DFT results

## Sc5MgAl3 (P6_3/mcm)
r²SCAN results
Al quadrupolar coupling magnitude: 4.22 MHz
position of the highest-frequency peak in the aluminum NQR spectrum: 1.25 MHz

## YFeRuB2 (I-4m2)
r²SCAN results
Ru quadrupolar coupling magnitude: 51.2 MHz
position of the highest-frequency peak in the ruthenium NQR spectrum: 15.4 MHz
principal EFG component V_zz at the B site: 0.94 ×10²¹ V/m²
boron electric field gradient (EFG) asymmetry parameter: 0.37
B quadrupolar coupling magnitude: 0.924 MHz
position of the highest-frequency peak in the boron NQR spectrum: 0.473 MHz